Calculated properties

Formula	Space group	Method	Plasma frequency [eV]	Rms Fermi velocity [×10⁵ m/s]	Resistivity times mean free path [×10⁻¹⁶ Ω m²]	Lowest plasma frequency [eV]	Highest plasma frequency [eV]	Resistivity times mean free path along best axis [×10⁻¹⁶ Ω m²]
Ni<sub>2</sub>KP<sub>2</sub>	C2/m, #12	r2SCAN	3.27	5.30	24.6	0.53	4.44	13.5
ScCu<sub>2</sub>Bi<sub>2</sub>O<sub>4</sub>S<sub>2</sub>	I4/mmm, #139	r2SCAN+rVV10	1.77	2.85	46.2	0.50	2.13	32.0
CoBaSi<sub>2</sub>	R-3m, #166	r2SCAN	3.52	4.97	20.8	2.01	4.07	16.1
FeCo3Ir4	I4/mmm	r2SCAN	5.81	4.21	6.93	4.98	6.19	6.26
Pt4Ag	Immm	r2SCAN	5.21	3.67	8.53	3.61	6.43	5.96
WNb<sub>3</sub>Te<sub>7</sub>Se	R3m, #160	r2SCAN+rVV10	1.53	2.74	61.1	0.13	1.87	40.9
RhSm<sub>3</sub>	Pnma, #62	r2SCAN	1.82	1.98	32.1	1.63	1.91	29.0
Sn<sub>4</sub>Pd<sub>4</sub>Ca<sub>3</sub>	Immm, #71	r2SCAN	4.55	6.32	15.6	3.01	5.47	11.8
Ni<sub>2</sub>CoY	R-3m, #166	r2SCAN	2.77	2.12	17.3	2.70	2.90	16.9
Pt<sub>4</sub>TiCa<sub>2</sub>Si<sub>3</sub>	P-4m2, #115	r2SCAN	3.02	3.11	17.8	2.42	3.28	14.8
Zn<sub>4</sub>Ag<sub>4</sub>Ba	I4/m, #87	r2SCAN	4.72	6.93	17.1	4.23	5.59	13.0
ZnTa<sub>4</sub>B	P4/mcc, #124	r2SCAN	3.38	3.73	17.4	2.67	4.47	10.9